Relaxed structures from a DFT study of O on As's site in Al2SbAs (P-4m2)

They can include metastable forms and reference structures, such as a clean host or a free molecule. Learned potentials proposed many of the starting structures, and made any amorphous part.

A periodic cell (Al24As11OSb12, charge +1), relaxed in r2SCAN+rVV10 with forces of up to 0.14 eV/Å left:
48
Lattice="-4.1789 -8.3578 -5.9181 4.1789 -8.3578 5.9181 -8.3578 4.1789 5.9181" pbc="T T T"
Sb -4.081 -8.236 -5.748
As -6.101 -6.18 -2.933
Al -2.083 -4.341 -1.946
Al -6.285 -8.337 -1.691
Al -2.084 -12.695 -1.566
Al -6.324 -4.119 -1.503
Al -2.123 -9.061 -1.273
Sb -4.087 -4.217 -0.138
Sb -4.26 -8.382 0.009
Sb -8.349 -8.307 -0.05
Sb -8.456 -4.017 0.147
Al -4.261 -2.125 1.52
Al -0.111 -2.138 1.508
Al -4.188 -10.474 1.637
Al 0.031 -10.412 1.643
Al -8.353 -6.231 1.558
Al -4.142 -6.24 1.55
Al -0.032 -6.244 1.583
Al -8.772 -1.877 1.743
Al 0.398 -14.43 1.78
O -10.45 -1.506 2.631
As -10.488 -6.513 2.851
As -6.251 -6.246 2.891
As -6.441 -2.07 2.878
As -2.164 -2.102 2.917
As -6.277 -10.434 2.988
As -2.085 -10.429 2.984
As -2.099 -6.27 2.966
Al -6.266 -4.151 4.231
Al -6.268 -12.54 4.343
Al -2.081 -8.353 4.345
Al -6.253 -8.3 4.291
Al -2.093 -4.167 4.305
Al -6.263 -0.004 4.269
Al 2.159 -8.355 4.418
Sb -8.438 -0.055 5.765
Sb -8.314 -8.316 5.94
Sb -4.193 -8.289 5.931
Sb 0.016 -8.335 5.94
Sb -8.317 -4.169 5.89
Sb -0.004 -4.186 5.926
Sb -4.195 -4.106 5.873
Al -4.129 -6.176 7.485
Al 0.111 -6.249 7.546
Al -4.153 -2.034 7.487
As -6.255 -2.175 8.844
As -6.198 -6.243 8.886
As -2.033 -6.242 8.869

A periodic cell (Al24As11OSb12, charge -1), relaxed in r2SCAN+rVV10:
48
Lattice="-4.1789 -8.3578 -5.9181 4.1789 -8.3578 5.9181 -8.3578 4.1789 5.9181" pbc="T T T"
Sb -4.145 -8.289 -5.778
Al -3.433 -6.492 -3.712
As -2.153 -10.603 -2.936
As -6.127 -6.26 -2.914
Al -1.994 -4.217 -1.967
Al -2.439 -8.348 -1.89
Al -6.311 -8.35 -1.59
Al -2.03 -12.648 -1.484
Al -6.317 -4.18 -1.523
Sb -0.232 -8.363 -0.197
Sb -4.066 -4.258 -0.158
Sb -4.247 -8.452 0.042
Sb -8.391 -8.296 0.015
Sb 0.082 -12.748 0.201
Sb -8.434 -4.016 0.161
Al -0.043 -10.448 1.483
Al -4.198 -6.298 1.538
Al -0.038 -6.32 1.496
Al -4.189 -2.157 1.508
Al -0.038 -2.166 1.526
Al -8.424 -6.213 1.625
Al -4.209 -10.501 1.652
Al -8.587 -1.804 1.729
O -10.142 -1.306 2.628
As -2.1 -6.269 2.918
As 2.059 -6.295 2.934
As -6.29 -6.247 2.939
As -6.341 -2.068 2.9
As -2.117 -2.105 2.935
As -2.086 -10.466 2.971
As -6.297 -10.446 3.018
Al -2.056 -8.354 4.288
Al -2.101 -4.182 4.302
Al -6.368 -4.148 4.294
Al -6.257 0.007 4.292
Al -6.295 -12.547 4.392
Al -6.315 -8.319 4.36
Al 2.154 -8.341 4.36
Sb -8.425 -0.052 5.78
Sb 0.023 -8.366 5.914
Sb -4.146 -8.259 5.867
Sb -0.015 -4.221 5.945
Sb -4.227 -4.093 5.867
Al -4.138 -6.172 7.464
Al -4.184 -2.044 7.521
Al 0.106 -6.295 7.563
As -6.263 -6.181 8.779
As -2.05 -6.24 8.875

A periodic cell (Al24As11OSb12, atomic moments summing to 0.3 μB), relaxed in r2SCAN+rVV10 with forces of up to 0.12 eV/Å left:
48
Lattice="-4.1789 -8.3578 -5.9181 4.1789 -8.3578 5.9181 -8.3578 4.1789 5.9181" pbc="T T T"
Sb -4.1 -8.253 -5.757
Al -3.746 -6.153 -4.055
As -2.133 -10.645 -3.018
As -6.107 -6.206 -2.921
Al -2.082 -4.3 -1.932
Al -2.153 -8.566 -1.699
Al -6.259 -8.344 -1.638
Al -2.071 -12.652 -1.547
Al -6.317 -4.136 -1.501
Sb -0.06 -8.375 -0.076
Sb -4.087 -4.22 -0.116
Sb -4.178 -8.396 -0.021
Sb -8.35 -8.333 -0.036
Sb 0.047 -12.572 0.065
Sb -8.443 -4.041 0.153
Al -4.17 -6.274 1.544
Al -4.243 -2.131 1.539
Al -0.071 -2.15 1.522
Al -4.171 -10.461 1.62
Al 0.008 -10.425 1.597
Al -8.383 -6.257 1.575
Al -0.023 -6.287 1.553
Al -8.766 -1.925 1.797
O -10.424 -1.447 2.651
As -6.267 -6.253 2.912
As -2.101 -6.279 2.95
As -6.422 -2.084 2.896
As -2.139 -2.099 2.929
As -6.265 -10.435 2.988
As -2.08 -10.442 2.987
Al -2.084 -8.358 4.342
Al -6.261 -8.312 4.317
Al -6.3 -4.158 4.275
Al -2.091 -4.179 4.3
Al -6.267 -0.013 4.285
Al -6.266 -12.538 4.355
Al 2.155 -8.343 4.397
Sb -8.444 -0.058 5.779
Sb -4.186 -8.341 5.95
Sb 0.019 -8.345 5.941
Sb -0.005 -4.192 5.934
Sb -4.194 -4.13 5.878
Al -4.135 -6.208 7.484
Al -4.158 -2.059 7.504
Al 0.107 -6.259 7.554
As -6.222 -6.228 8.859
As -2.039 -6.25 8.878
As -6.265 -2.142 8.853

A periodic cell (Al24As11OSb12, atomic moments summing to 0.4 μB), relaxed in r2SCAN+rVV10 with forces of up to 0.27 eV/Å left:
48
Lattice="-4.1789 -8.3578 -5.9181 4.1789 -8.3578 5.9181 -8.3578 4.1789 5.9181" pbc="T T T"
Sb -4.112 -8.333 -5.811
Al -3.48 -6.475 -3.704
As -2.143 -10.613 -2.971
As -6.112 -6.235 -2.899
Al -2.005 -4.218 -1.95
Al -2.412 -8.426 -1.841
Al -6.312 -8.348 -1.601
Al -2.058 -12.65 -1.503
Al -6.307 -4.156 -1.502
Sb -0.211 -8.382 -0.201
Sb -4.06 -4.247 -0.146
Sb -4.261 -8.424 0.034
Sb -8.386 -8.294 0.001
Sb 0.065 -12.774 0.161
Sb -8.432 -3.999 0.166
Al -0.044 -10.473 1.519
Al -0.045 -6.326 1.517
Al -4.199 -2.148 1.513
Al -4.188 -10.494 1.641
Al -4.197 -6.282 1.551
Al -8.407 -6.212 1.601
Al -0.053 -2.186 1.557
Al -8.619 -1.803 1.749
O -10.186 -1.34 2.665
As -2.103 -6.272 2.929
As -6.293 -6.25 2.934
As -6.355 -2.064 2.901
As -2.128 -2.104 2.94
As -2.084 -10.455 2.981
As -6.285 -10.435 2.99
Al -6.303 -8.327 4.342
Al -2.065 -8.348 4.309
Al -6.351 -4.151 4.281
Al -2.109 -4.183 4.305
Al -6.249 0.011 4.284
Al -6.244 -12.528 4.355
Al 2.13 -8.323 4.353
Sb -8.418 -0.059 5.776
Sb 0.022 -8.357 5.922
Sb -4.164 -8.259 5.884
Sb -0.02 -4.208 5.937
Sb -4.229 -4.093 5.865
Al -4.132 -6.164 7.463
Al -4.179 -2.041 7.504
Al 0.121 -6.279 7.551
As -6.253 -6.181 8.79
As -6.296 -2.112 8.837
As -2.037 -6.236 8.871

A periodic cell (Al24As11OSb12, charge -1), relaxed in r2SCAN+rVV10 with forces of up to 0.24 eV/Å left:
48
Lattice="-4.1789 -8.3578 -5.9181 4.1789 -8.3578 5.9181 -8.3578 4.1789 5.9181" pbc="T T T"
Sb -4.189 -8.348 -5.821
Al -4.151 -6.449 -3.961
As -2.119 -10.448 -2.878
O -2.907 -6.845 -2.764
As -6.362 -6.214 -2.814
Al -1.796 -4.572 -2.08
Al -2.398 -8.209 -1.75
Al -2.047 -12.56 -1.465
Al -6.331 -8.341 -1.513
Al -6.295 -4.096 -1.426
Sb -3.961 -4.255 -0.196
Sb -0.174 -8.287 -0.134
Sb -4.195 -12.532 0.064
Sb -4.249 -8.378 0.099
Sb -8.378 -8.24 0.122
Sb 0.064 -12.657 0.211
Sb -8.395 -3.894 0.278
Al -4.097 -2.156 1.501
Al -0.022 -10.39 1.558
Al 0.007 -6.25 1.564
Al -4.197 -6.214 1.584
Al 0.007 -2.145 1.609
Al -4.202 -10.451 1.685
Al -8.376 -6.125 1.69
Al -8.475 -1.683 1.975
As -2.087 -10.423 3.003
As 2.075 -6.265 3.012
As -6.263 -6.203 3.029
As -2.087 -6.224 2.951
As -2.079 -2.065 2.985
As -6.167 -2.032 2.957
As -6.274 -10.399 3.069
Al -2.064 -8.308 4.319
Al -2.094 -4.147 4.342
Al 2.111 -8.384 4.353
Al -6.251 -8.294 4.43
Al -6.302 -4.087 4.356
Al -6.218 0.034 4.372
Al -6.232 -12.475 4.47
Sb 0.014 -8.338 5.944
Sb -4.105 -8.232 5.95
Sb -4.188 -4.049 5.948
Sb -8.385 -0.005 5.864
Al -4.176 -6.135 7.535
Al -0.031 -6.261 7.582
Al -4.178 -2.001 7.598
As -6.272 -6.274 8.863
As -2.098 -6.192 8.966

A periodic cell (Al24As11OSb12, charge -1), relaxed in r2SCAN+rVV10 with forces of up to 0.21 eV/Å left:
48
Lattice="-4.1789 -8.3578 -5.9181 4.1789 -8.3578 5.9181 -8.3578 4.1789 5.9181" pbc="T T T"
Al -4.14 -6.545 -4.049
As -2.103 -10.54 -2.931
O -2.889 -7.071 -2.945
As -6.344 -6.26 -2.878
Al -1.745 -4.428 -2.077
Al -2.385 -8.32 -1.826
Al -6.316 -8.384 -1.575
Al -2.036 -12.629 -1.52
Al -6.296 -4.141 -1.483
Sb -3.957 -4.287 -0.251
Sb -0.172 -8.344 -0.196
Sb -4.233 -8.42 0.032
Sb -0.018 -0.054 0.002
Sb -8.357 -8.291 0.058
Sb 0.069 -12.724 0.157
Sb -8.402 -3.932 0.234
Al -0.035 -10.449 1.488
Al -4.184 -6.259 1.52
Al -0.007 -6.312 1.508
Al -4.115 -2.194 1.451
Al -4.198 -10.488 1.623
Al -8.372 -6.177 1.627
Al 0.018 -2.17 1.567
Al -8.553 -1.718 1.962
As -2.089 -6.27 2.906
As 2.072 -6.312 2.941
As -6.201 -2.073 2.899
As -2.081 -2.105 2.923
As -2.087 -10.465 2.95
As -6.267 -10.444 3.01
As -6.254 -6.249 2.961
Al -2.071 -8.355 4.276
Al 2.103 -8.412 4.285
Al -2.083 -4.184 4.284
Al -6.301 -4.134 4.292
Al -6.203 -0.01 4.315
Al -6.224 -12.523 4.407
Al -6.255 -8.335 4.368
Sb -8.344 -0.035 5.849
Sb 0.015 -8.378 5.887
Sb -4.119 -8.289 5.904
Sb -0.007 -4.213 5.925
Sb -4.184 -4.085 5.876
Al -0.018 -6.302 7.522
Al -4.154 -6.168 7.459
Al -4.17 -2.048 7.538
As -6.267 -6.263 8.771
As -2.085 -6.239 8.904

A periodic cell (Al48As23OSb24, charge +1), relaxed in r2SCAN+rVV10:
96
Lattice="0 8.3578 11.8363 8.3578 -12.5367 0 8.3578 12.5367 0" pbc="T T T"
Sb 8.386 -8.338 0
Sb 4.171 -4.179 0.004
Sb 8.329 0.002 0.007
Sb 12.556 0.003 0.005
Sb 4.148 4.196 0
Sb 8.346 4.18 0.015
Sb 12.543 4.178 0.015
Sb 8.351 8.357 0.001
Sb 0.099 0.104 0.147
Sb 4.073 0.106 0.148
Al 8.348 -6.234 1.568
Al 4.198 -2.09 1.598
Al 8.354 -2.096 1.586
Al 12.524 -2.093 1.587
Al 8.272 2.092 1.607
Al 12.618 2.091 1.608
Al 4.183 6.301 1.567
Al 8.348 6.271 1.608
Al 12.543 6.27 1.608
Al 8.324 10.445 1.595
Al 8.767 -10.273 1.744
Al 3.768 2.264 1.744
O 2.088 2.648 2.632
As 10.444 -6.292 2.909
As 10.438 -2.124 2.95
As 6.081 2.11 2.94
As 10.443 2.067 2.944
As 14.808 2.108 2.941
As 10.438 10.261 2.931
As 6.275 -6.27 2.961
As 6.27 -2.106 2.959
As 10.445 6.196 2.959
As 6.255 6.267 2.959
As 6.252 10.429 2.957
Al 2.088 3.991 3.981
Al 6.27 -4.192 4.327
Al 10.443 -4.217 4.312
Al 6.262 0.006 4.27
Al 10.44 -0.022 4.302
Al 14.619 0.004 4.27
Al 10.442 4.13 4.347
Al 6.258 4.173 4.326
Al 14.629 4.171 4.325
Al 6.258 8.345 4.328
Al 10.442 8.215 4.372
Al 10.437 11.86 4.721
Sb 0.088 4.101 5.79
Sb 4.087 4.101 5.792
Sb 8.362 -4.195 5.91
Sb 8.341 -0.003 5.889
Sb 12.539 -0.005 5.889
Sb 8.336 4.182 5.933
Sb 12.549 4.182 5.931
Sb 4.167 8.341 5.912
Sb 8.338 8.331 5.94
Sb 12.548 8.331 5.939
Sb 4.24 -0.03 5.961
Sb 8.281 12.507 5.966
Al 8.402 -6.322 7.447
Al 4.124 6.214 7.45
Al 8.366 -2.096 7.499
Al 4.15 2.101 7.519
Al 8.342 2.079 7.498
Al 12.54 2.079 7.497
Al 4.163 10.439 7.5
Al 8.378 14.639 7.519
Al 8.319 6.263 7.559
Al 12.565 6.263 7.558
Al 8.332 10.391 7.573
Al 12.555 10.391 7.569
As 10.441 2.1 8.843
As 6.3 -2.11 8.904
As 10.442 -2.092 8.881
As 6.256 2.069 8.873
As 2.083 6.253 8.872
As 6.185 6.268 8.89
As 10.441 6.275 8.886
As 14.698 6.27 8.888
As 6.227 10.425 8.905
As 10.444 10.438 8.899
As 6.269 14.606 8.87
As 10.443 14.609 8.902
Al 10.445 0.032 10.209
Al 2.083 4.176 10.249
Al 6.243 4.167 10.23
Al 10.441 4.176 10.227
Al 14.636 4.168 10.226
Al 2.085 8.342 10.249
Al 6.266 -0.022 10.259
Al 6.183 8.37 10.319
Al 10.442 8.353 10.266
Al 14.702 8.372 10.318
Al 6.265 12.514 10.257
Al 10.444 12.518 10.27
Sb 8.344 4.194 11.804
Sb 12.54 4.196 11.805

A periodic cell (Al48As23OSb24, charge -1), relaxed in r2SCAN+rVV10:
96
Lattice="0 8.3578 11.8363 8.3578 -12.5367 0 8.3578 12.5367 0" pbc="T T T"
Sb 4.171 -4.164 0.011
Sb 8.345 -0.013 0.006
Sb 12.58 4.173 0.02
Sb 0.042 0.118 0.122
Sb 8.462 -8.606 0.237
Sb 4.071 0.152 0.172
Al 4.222 6.331 1.546
Al 8.341 10.435 1.536
Al 8.38 -6.331 1.559
Al 4.125 -2.064 1.614
Al 8.332 -2.118 1.589
Al 12.549 -2.063 1.59
Al 8.331 2.087 1.603
Al 12.655 2.088 1.643
Al 8.374 6.266 1.596
Al 12.561 6.271 1.611
Al 3.985 2.368 1.748
Al 0.801 1.866 2.208
O 2.452 2.865 2.67
As 10.494 -6.205 2.904
As 10.437 -2.084 2.933
As 10.465 2.078 2.948
As 14.807 2.051 2.94
As 6.297 -6.286 2.966
As 6.239 -2.089 2.953
As 6.199 2.129 2.96
As 10.459 6.227 2.97
As 6.286 6.285 2.961
As 10.388 10.334 2.951
As 6.271 10.455 2.958
Al 2.268 4.12 4.004
Al 10.113 12.553 4.051
Al 6.275 -4.188 4.311
Al 10.461 -4.158 4.311
Al 6.17 0.015 4.315
Al 10.392 -0.004 4.314
Al 14.582 0.021 4.34
Al 10.478 4.149 4.344
Al 14.667 4.115 4.3
Al 6.313 4.198 4.341
Al 10.44 8.298 4.345
Al 6.274 8.376 4.324
Sb 3.956 0.031 5.737
Sb 0.165 4.103 5.735
Sb 8.372 -4.183 5.905
Sb 8.284 -0.008 5.898
Sb 12.474 -0.016 5.918
Sb 4.183 4.145 5.868
Sb 12.587 4.18 5.931
Sb 8.351 8.336 5.942
Sb 4.181 8.359 5.921
Sb 12.548 8.359 5.922
Sb 8.385 4.179 5.955
Sb 8.289 12.456 5.963
Al 8.432 -6.336 7.419
Al 12.501 10.512 7.442
Al 8.398 14.613 7.445
Al 8.356 -2.092 7.517
Al 4.187 2.024 7.465
Al 8.345 2.066 7.523
Al 12.525 2.075 7.511
Al 4.168 6.247 7.486
Al 12.575 6.277 7.531
Al 4.149 10.444 7.534
Al 8.339 6.273 7.561
Al 8.339 10.403 7.568
As 14.71 6.275 8.849
As 6.297 14.629 8.821
As 6.251 -2.066 8.855
As 10.43 -2.095 8.91
As 6.272 2.016 8.909
As 10.431 2.073 8.887
As 2.104 6.26 8.872
As 6.222 6.277 8.921
As 10.461 6.276 8.887
As 6.236 10.421 8.911
As 10.457 10.44 8.885
As 10.468 14.611 8.86
Al 6.245 4.146 10.232
Al 2.099 4.162 10.226
Al 10.439 4.175 10.234
Al 14.643 4.175 10.19
Al 6.315 12.547 10.209
Al 10.489 12.53 10.247
Al 10.402 0.004 10.3
Al 2.053 8.338 10.287
Al 6.173 8.381 10.349
Al 10.464 8.361 10.262
Al 14.706 8.392 10.261
Al 6.391 -0.073 10.362
Sb 8.343 4.142 11.821
Sb 12.557 4.235 11.791
Sb 12.575 8.382 11.831
Sb 8.386 12.531 11.833
Sb 4.221 12.607 11.779
Sb 8.351 16.688 11.802

A periodic cell (Al48As23OSb24, atomic moments summing to 0.3 μB), relaxed in r2SCAN+rVV10:
96
Lattice="0 8.3578 11.8363 8.3578 -12.5367 0 8.3578 12.5367 0" pbc="T T T"
Sb 4.169 -4.179 0.006
Sb 8.331 -0.005 0.015
Sb 12.563 0 0.019
Sb 4.161 4.19 0.024
Sb 8.351 4.18 0.023
Sb 12.548 4.181 0.031
Sb 8.35 8.35 -0.001
Sb 8.386 -8.394 0.063
Sb 0.085 0.096 0.158
Sb 4.077 0.11 0.163
Al 8.351 -6.249 1.579
Al 4.159 -2.095 1.613
Al 8.338 -2.099 1.604
Al 12.539 -2.094 1.606
Al 8.276 2.088 1.62
Al 12.626 2.089 1.628
Al 4.188 6.305 1.578
Al 8.353 6.273 1.618
Al 12.541 6.275 1.621
Al 8.352 10.432 1.604
Al 8.817 -10.34 1.845
Al 3.787 2.258 1.79
O 2.133 2.74 2.643
As 10.45 -6.256 2.925
As 6.275 -6.273 2.975
As 6.251 -2.09 2.971
As 10.437 -2.103 2.953
As 6.101 2.114 2.957
As 10.445 2.069 2.952
As 14.803 2.1 2.963
As 10.445 6.203 2.976
As 6.261 6.271 2.972
As 10.432 10.281 2.964
As 6.266 10.448 2.973
Al 2.111 4.041 4.003
Al 6.263 -4.182 4.33
Al 10.446 -4.188 4.321
Al 6.223 0.016 4.315
Al 10.43 -0.015 4.32
Al 14.636 0.014 4.324
Al 6.261 4.177 4.341
Al 14.639 4.166 4.34
Al 6.265 8.359 4.333
Al 10.386 12.324 4.313
Al 10.447 4.134 4.354
Al 10.441 8.249 4.372
Sb 0.102 4.117 5.805
Sb 4.097 4.123 5.821
Sb 8.359 -4.186 5.914
Sb 4.131 -0.032 5.902
Sb 8.328 -0.01 5.903
Sb 12.53 -0.011 5.907
Sb 8.345 4.183 5.949
Sb 12.552 4.186 5.946
Sb 8.342 8.335 5.947
Sb 12.544 8.339 5.944
Sb 4.172 8.35 5.92
Sb 8.339 12.487 5.948
Al 8.402 -6.313 7.46
Al 8.363 -2.095 7.518
Al 4.159 2.067 7.492
Al 8.343 2.073 7.514
Al 12.536 2.075 7.512
Al 4.133 6.227 7.471
Al 4.16 10.441 7.521
Al 12.532 10.43 7.537
Al 8.373 14.614 7.492
Al 8.32 6.271 7.566
Al 12.563 6.273 7.563
Al 8.345 10.41 7.56
As 6.283 -2.098 8.896
As 10.439 -2.085 8.904
As 6.254 2.058 8.88
As 10.439 2.094 8.867
As 2.085 6.255 8.887
As 6.194 6.271 8.91
As 10.442 6.275 8.898
As 14.694 6.273 8.896
As 6.236 10.43 8.905
As 10.444 10.442 8.905
As 6.274 14.603 8.869
As 10.444 14.606 8.885
Al 2.083 4.162 10.246
Al 6.242 4.158 10.234
Al 10.442 4.176 10.243
Al 14.639 4.164 10.224
Al 6.284 -0.029 10.282
Al 10.437 0.028 10.254
Al 2.08 8.346 10.271
Al 6.176 8.38 10.329
Al 10.448 8.36 10.274
Al 14.704 8.383 10.316
Al 6.263 12.517 10.264
Al 10.45 12.526 10.271
Sb 8.341 4.189 11.817
Sb 12.548 4.2 11.813

A periodic cell (Al24As11OSb12, charge +1), relaxed in r2SCAN+rVV10 with forces of up to 0.15 eV/Å left:
48
Lattice="-4.1789 -8.3578 -5.9181 4.1789 -8.3578 5.9181 -8.3578 4.1789 5.9181" pbc="T T T"
Sb -4.138 -8.215 -5.753
As -6.259 -6.227 -2.958
O -2.698 -5.671 -2.982
Al -2.313 -4.365 -1.884
Al -6.307 -8.341 -1.661
Al -2.098 -12.657 -1.594
Al -6.298 -4.165 -1.578
Al -2.143 -8.929 -1.365
Sb -0.181 -4.235 -0.197
Sb -0.017 -12.526 0.018
Sb -4.26 -8.347 0.003
Sb -8.42 -4.223 0.022
Sb -4.173 -4.153 -0.028
Al -7.848 -2.07 1.315
Al -0.023 -6.22 1.547
Al -0.071 -2.142 1.457
Al -4.19 -10.453 1.606
Al 0.002 -10.411 1.593
Al -8.31 -6.316 1.611
Al -4.145 -6.231 1.57
Al -4.095 -2.076 1.567
Al 0.172 -14.428 1.846
As -10.484 -6.465 2.835
As -6.224 -6.318 2.945
As -2.079 -6.26 2.943
As -6.282 -10.459 2.956
As -2.1 -10.432 2.962
As 2.072 -10.439 2.993
As -6.132 -2.095 3.018
As -2.051 -2.101 2.952
Al -6.344 -12.518 4.342
Al -6.306 -8.391 4.322
Al -2.074 -8.341 4.303
Al -6.236 -4.242 4.287
Al -2.094 -4.182 4.313
Al -6.306 0.033 4.338
Al 2.129 -8.352 4.4
Sb -4.192 -8.278 5.906
Sb -0.006 -8.323 5.935
Sb -4.178 -4.188 5.921
Sb -0.009 -4.172 5.917
Sb -8.344 -4.15 5.859
Sb -4.188 -0.011 5.902
Al 0.003 -6.237 7.533
Al -4.188 -2.093 7.503
Al -4.193 -6.232 7.571
As -6.285 -2.159 8.844
As -2.088 -6.244 8.901

A periodic cell (Al48As23OSb24, charge +1), relaxed in r2SCAN+rVV10 with forces of up to 0.12 eV/Å left:
96
Lattice="0 8.3578 11.8363 8.3578 -12.5367 0 8.3578 12.5367 0" pbc="T T T"
Sb 8.338 -8.352 0.002
Sb 4.159 -0.072 0.004
Sb 12.549 0.006 0.006
Sb 0.087 0.159 0.174
Al 4.724 2.094 1.285
Al 8.354 -6.239 1.554
Al 4.231 -2.151 1.613
Al 8.387 -2.103 1.561
Al 12.534 -2.1 1.575
Al 8.47 2.088 1.566
Al 12.592 2.092 1.593
Al 4.167 6.302 1.631
Al 8.36 6.277 1.588
Al 12.552 6.255 1.6
Al 8.328 10.468 1.56
Al 8.545 -10.231 1.849
As 10.415 -6.289 2.94
As 6.309 -2.134 2.947
As 10.451 -2.119 2.945
O 1.485 2.709 2.949
As 10.447 6.217 2.948
As 10.446 10.301 2.909
As 6.26 10.435 2.944
As 6.279 -6.286 2.96
As 6.412 2.087 3.004
As 10.508 2.066 2.97
As 14.662 2.11 2.967
As 6.274 6.272 2.956
Al 1.87 4.006 4.054
Al 6.287 -4.215 4.329
Al 10.434 -4.21 4.309
Al 6.323 -0.061 4.288
Al 10.462 -0.036 4.309
Al 14.589 0.001 4.267
Al 6.241 4.209 4.347
Al 10.438 4.152 4.334
Al 10.445 8.25 4.347
Al 6.264 8.357 4.316
Al 14.589 4.173 4.353
Al 10.445 11.98 4.628
Sb 4.007 4.103 5.738
Sb 8.348 -8.345 5.906
Sb 8.365 -4.185 5.929
Sb 4.251 0.005 5.911
Sb 8.378 -0.006 5.918
Sb 12.539 -0.01 5.917
Sb 8.339 4.175 5.921
Sb 4.168 8.338 5.901
Sb 8.345 8.347 5.925
Sb 12.548 8.337 5.921
Sb 8.285 12.542 5.921
Sb 12.51 4.196 5.954
Al 4.117 6.197 7.412
Al 8.366 -6.272 7.519
Al 8.368 -2.097 7.513
Al 4.161 2.133 7.476
Al 8.358 2.087 7.51
Al 12.537 2.083 7.504
Al 8.359 6.257 7.519
Al 4.181 10.426 7.5
Al 8.349 10.424 7.529
Al 12.563 10.417 7.519
Al 8.375 14.659 7.504
Al 12.563 6.281 7.558
As 6.253 2.077 8.848
As 6.215 6.229 8.808
As 6.289 -2.098 8.889
As 10.458 -2.098 8.878
As 10.45 2.077 8.872
As 2.092 6.274 8.881
As 10.449 6.275 8.884
As 14.664 6.307 8.929
As 6.252 10.424 8.89
As 10.456 10.453 8.863
As 6.277 14.621 8.861
As 10.454 14.625 8.866
Al 6.261 -0.003 10.231
Al 10.402 -0.013 10.229
Al 2.086 4.18 10.227
Al 6.249 4.167 10.204
Al 10.446 4.172 10.228
Al 14.63 4.177 10.228
Al 6.269 8.305 10.21
Al 10.466 8.362 10.235
Al 6.285 12.537 10.225
Al 10.462 12.538 10.227
Al 2.044 8.366 10.25
Al 14.705 8.398 10.336
Sb 4.174 4.155 11.823
Sb 8.337 4.19 11.789
Sb 12.535 4.168 11.82
Sb 8.36 8.354 11.816
Sb 8.37 12.548 11.825
Sb 12.538 12.534 11.834
Sb 4.157 12.601 11.818
Sb 8.356 16.721 11.823

A periodic cell (Al24As11OSb12, charge +1), relaxed in r2SCAN+rVV10 with forces of up to 0.14 eV/Å left:
48
Lattice="-4.1789 -8.3578 -5.9181 4.1789 -8.3578 5.9181 -8.3578 4.1789 5.9181" pbc="T T T"
Sb -4.167 -8.336 -5.9
Al -3.964 -6.44 -4.068
O -2.642 -6.868 -3.005
As -2.066 -10.425 -2.917
As -6.218 -6.267 -2.948
Al -2.282 -8.151 -1.873
Al -6.284 -8.33 -1.566
Al -6.271 -4.159 -1.65
Al -2.032 -12.51 -1.51
Al -2.132 -3.586 -1.337
Sb -0.157 -8.277 -0.169
Sb -4.168 -12.507 0.02
Sb -8.37 -8.342 0.021
Sb -4.165 -8.328 -0.023
Sb -8.371 -4.229 -0.007
Sb -4.237 -4.175 0.026
Sb 0.068 -12.641 0.172
Al -7.886 -2.081 1.34
Al -0.088 -10.37 1.489
Al -4.188 -10.402 1.583
Al -8.347 -6.284 1.642
Al -4.167 -6.292 1.613
Al -0.036 -6.291 1.575
Al -4.107 -2.051 1.611
Al 0.051 -2.089 1.597
As 2.069 -6.177 2.946
As -6.269 -10.403 2.962
As -2.105 -10.405 2.956
As -6.252 -6.261 2.988
As -2.092 -6.245 2.977
As -6.16 -2.066 3.039
As -2.036 -2.066 2.973
Al -6.292 -12.479 4.317
Al -2.079 -8.331 4.335
Al 2.099 -8.214 4.338
Al -2.072 -4.149 4.329
Al -6.247 0.079 4.32
Al -6.31 -8.346 4.354
Al -6.284 -4.191 4.363
Sb -4.198 -8.281 5.947
Sb 0.009 -8.325 5.933
Sb -4.17 -4.148 5.924
Sb -8.35 -0.004 5.89
Al -4.13 -6.198 7.546
Al 0.053 -6.235 7.521
Al -4.188 -2.065 7.526
As -6.308 -6.062 8.784
As -2.045 -6.213 8.886

A periodic cell (Al24As11OSb12, atomic moments summing to 0.3 μB), relaxed in r2SCAN+rVV10 with forces of up to 0.25 eV/Å left:
48
Lattice="-4.1789 -8.3578 -5.9181 4.1789 -8.3578 5.9181 -8.3578 4.1789 5.9181" pbc="T T T"
Sb -4.101 -8.211 -5.782
As -6.245 -6.243 -2.95
O -2.69 -5.642 -2.993
Al -2.285 -4.332 -1.881
Al -1.943 -8.471 -1.764
Al -6.216 -8.376 -1.656
Al -2.055 -12.588 -1.612
Al -6.273 -4.164 -1.58
Sb -4.057 -8.335 -0.14
Sb -4.147 -12.546 -0.021
Sb -8.357 -4.251 0.028
Sb -4.16 -4.188 -0.023
Al -0.014 -2.14 1.445
Al -4.126 -10.425 1.529
Al -4.129 -6.294 1.542
Al 0.012 -6.262 1.54
Al 0.023 -10.411 1.573
Al -8.292 -6.375 1.568
Al -4.123 -2.104 1.562
Al -8.314 -2.253 1.722
Al 0.163 -14.407 1.831
As -10.441 -6.394 2.838
As -6.21 -10.464 2.942
As -2.073 -10.441 2.949
As -6.199 -6.337 2.942
As -2.032 -2.127 2.917
As 2.099 -10.425 2.971
As -2.065 -6.318 2.952
As -6.178 -2.146 2.983
Al -6.266 -12.545 4.342
Al -6.226 -8.401 4.345
Al -6.177 -4.246 4.309
Al -2.05 -4.21 4.288
Al -6.249 -0.043 4.329
Al -2.093 -8.395 4.367
Al 2.158 -8.33 4.381
Sb -8.485 -0.072 5.725
Sb -8.333 -8.339 5.914
Sb 0.028 -8.347 5.928
Sb -4.11 -4.257 5.923
Sb -8.301 -4.174 5.851
Sb -4.117 -0.084 5.88
Sb -4.19 -8.476 6.035
Al -4.16 -6.321 7.544
Al 0.022 -6.255 7.524
Al -4.131 -2.148 7.5
As -6.24 -2.12 8.839
As -2.064 -6.289 8.909
